Calculated properties

compound; symmetry; case; method; remark; result
SnSi6C2Ge5; R3m; Ga substituting for Si (site 5 of 6), 1 in 18; DFT (r2SCAN); -; mean density of states in a window of roughly ±0.4 eV centred on EF 0.087 states/eV per atom
intermetallic CoZnSn; -; (100)-oriented slab, roughly 10 angstroms thick, using the ordered phase's crystallographic axes; DFT (LDA); -; calculated bandgap 0.00 eV
NbWV2O8; Cm; N substituting for O (site 4 of 8), 1 in 24; r2SCAN+rVV10; -; "mean density of states in a window of roughly ±0.4 eV centred on EF 0.235 states/eV per atom; spin polarisation near the Fermi level 78.80 %; net μ_spin per cell 13.91 μ_B; maximum atom-resolved spin moment 1.726 μ_B"
intermetallic Th₅Pb₄; P6₃/mcm, hexagonal; Sn_{Pb} (8-fold site), 1 out of 16; hybrid DFT (HSE06); -; substitution energy -0.46 eV
intermetallic Hf₃MnIr₂; P4/mmm, tetragonal; (110) face, slab thickness = 4.6 Å; r2SCAN+rVV10; -; magnetic moment per atom 0.47 μB/atom
SnSi₆CGe₆; Cm, monoclinic; P_{Ge} (site 6 of 6), 1 out of 18; PET-OMat-S (machine-learned potential); -; substitution energy -0.44 eV
LaOAt; P4/nmm, tetragonal; 2D sheet, 2-layer slab; rev-vdW-DF2; -; EA 3.13 eV
rubidium cadmium tin chloride (Rb₂CdSnCl₆); R-3, rhombohedral; -; DFT-PBEsol; without LO-TO splitting; top zone-centre optical mode 261 cm^-1
intermetallic Fe₄Ni₃; P-1, triclinic; Vac_{Ni}⁰ (site 2 of 3), Fe-rich case, periodic cell with 28 atoms; optB88-vdW; doubtful: it includes the strain energy of another functional's geometry; energy of formation 2.07 eV
intermetallic Ta₄WRu₃; I4/mmm, tetragonal; -; r2SCAN-L; -; mean density of states in a window of roughly ±0.4 eV centred on EF 0.875 states/eV per atom
molybdenum chromium carbide (Mo₃CrC₄); Imm2, orthorhombic; (100) face, slab thickness = 7.1 Å; DFT (r2SCAN); -; mean density of states in a window of roughly ±0.2 eV centred on EF 0.463 states/eV per atom
intermetallic Pt₃Pd₂; I4/mmm, tetragonal; -; HSEsol; -; mean density of states in a window of roughly ±0.2 eV centred on EF 1.253 states/eV per atom
manganese iron germanide (Mn₅FeGe₃); P6₃/mcm, hexagonal; -; DFT-PBEsol; -; "lattice parameter a 7.131 Å; c-axis lattice parameter 4.956 Å"
indium gallium aluminum nitride (In₂Ga₃Al₂N₇); Cm, monoclinic; C_{N} (next to 3 Al and 1 Ga), 1 out of 21; DFT (r2SCAN); -; "lattice parameter a 10.88 Å; b 3.264 Å; c-axis lattice parameter 9.714 Å; average nearest-neighbor distance at the 4-coordinate dopant site 2.015 Å; atomic volume change ΔΩ/Ω0 0.789 %"
zirconium tantalum selenide (ZrTaSe₄); P-3m1, trigonal; Br_{Se} (next to 3 Ta), 1 out of 16; r2SCAN+SOC; doubtful: it includes the strain energy of another functional's geometry; substitution energy -0.64 eV
D019 Co₃Pt; -; Vac_{Co}⁰, 24-atom supercell; r2SCAN+rVV10; -; "mean density of states in a window of roughly ±0.4 eV centred on EF 0.704 states/eV per atom; spin polarisation near the Fermi level -63.32 %; net μ_spin per cell 35.11 μ_B; maximum atom-resolved spin moment 2.100 μ_B"
niobium molybdenum rhenium sulfide (Nb₂MoReS₈); Imm2, orthorhombic; -; r2SCAN-L; -; mean density of states in a window of roughly ±0.4 eV centred on EF 0.514 states/eV per atom
CoNi3Cu3; R3m; (11-20) surface, 6.2 Å film; SevenNet-0 (machine-learned potential); -; surface energy per unit area 1.75 J/m^2
tantalum molybdenum rhenium sulfide (TaMo₃ReS₁₀); -; W_{Mo} (site 3 of 3) in a sheet, 1 out of 6; HISS; -; "calculated largest energy gap near the Fermi level 1.243 eV; calculated E_LUMO − E_HOMO 1.243 eV"
Li2Ni13Au5; P1; close pair; DFT (r2SCAN); doubtful; defect–defect interaction energy (negative if attractive) -0.001 eV
H8CdC4N6S4; P-1; neutral S-on-C antisite (2-fold site), 46-atom cell, from the pure elements; rev-vdW-DF2; -; energy of formation 0.91 eV
intermetallic HfTiAl₂; P4/mmm, tetragonal; -; optB88-vdW; -; mean density of states in a window of roughly ±0.4 eV centred on EF 0.804 states/eV per atom
ScZrAl; I4mm; (100) surface, 11.0 Å film; DFT-PBEsol; -; surface energy per unit area 1.82 J/m^2
FeCoAl2; Fm-3m; (110) surface, 8.0 Å film; DFT-PBEsol; -; "avg. NN distance rNN 2.434 Å; distance between the top and bottom atomic planes of the slab 6.234 Å; minimum nearest-neighbour distance 2.411 Å"